First-principles data

Calculations on O interstitial in amorphous In-Zn-O (In:Zn = 5:1) (charge 0, as a peroxide ion, with O bonded to Zn at 2.02 Å, Zn at 2.04 Å, In at 2.26 Å, and O bonded to In at 2.14 Å, In at 2.15 Å) with r2SCAN (remark: a learned potential made the glass) yield a O-O bond length of 1.474 Å, a highest harmonic wavenumber of the defect's atoms, with the host held of 898 cm-1 and a mean Bader charge of that O of -0.70 e.
With r2SCAN, we obtain for an interstitial O2 molecule in amorphous In-Ga-Zn oxide (In:Ga:Zn = 2:1:3) (charge -1, as a superoxide ion, with O bonded to In at 2.34 Å, and O bonded to Zn at 2.18 Å, Zn at 2.47 Å) (remark: a learned potential made the glass) a O-O bond length of 1.338 Å, a highest harmonic wavenumber of the defect's atoms, with the host held of 1116 cm-1 and a mean Bader charge of that O of -0.42 e.
Calculations on interstitial molecular O2 in amorphous In-Ga-Zn-O with In:Ga:Zn of 1:4:1 (charge -2, as a peroxide ion, with O bonded to Ga at 1.90 Å, and O bonded to Ga at 2.01 Å, Ga at 2.04 Å, In at 2.22 Å) with r2SCAN (remark: a learned potential made the glass) yield a O-O bond length of 1.492 Å, a highest harmonic wavenumber of the defect's atoms, with the host held of 824 cm-1 and a mean Bader charge of that O of -0.71 e.
With r2SCAN, we obtain for the molecular O2 interstitial defect in amorphous GaZnO (Ga/Zn = 5/1) (charge -2, as a peroxide ion, with O bonded to Ga at 1.96 Å, Ga at 2.00 Å, and O bonded to Ga at 1.94 Å) (remark: a learned potential made the glass) a O-O bond length of 1.475 Å, a highest harmonic wavenumber of the defect's atoms, with the host held of 875 cm-1 and a mean Bader charge of that O of -0.71 e.